Calculated properties

GGA-PBEsol gives BaAlInSe2Te2 [Ama2, orthorhombic] a polycrystalline P-wave velocity of 2.862 km/s, a polycrystalline transverse sound velocity of 1.587 km/s and a Θ_D (elastic) of 164.8 K.

GGA-PBEsol predicts that Mn2CoAl [F-43m, cubic] ([110], [001] shear strain component = +4.5%) (remark: doubtful) has a calculated band-gap energy of 0.0 eV.

Stillinger-Weber (force field) predicts that Hg4STe2Se [Cm, monoclinic] has an isotropic shear modulus μ (Hill approximation) of 15.33 GPa, an isotropic Young's modulus in the Voigt–Reuss–Hill (VRH) scheme of 41.61 GPa, a maximum phonon frequency at Γ (simulation cell) of 325.3 1/cm, a formation energy referenced to the Cm phases of Hg4SSe3 and Hg4STe3 of 3.667 meV per atom, a VRH Poisson's ratio of 0.357 and a polycrystalline P-wave velocity of 2.916 km/s.

r²SCAN predicts that Ba3Lu2O7 [I4/mmm] (+2% biaxial strain in the (110) plane, other dimensions held) has a softest optical mode frequency at q = 0 (negative if unstable) of 43.38 1/cm.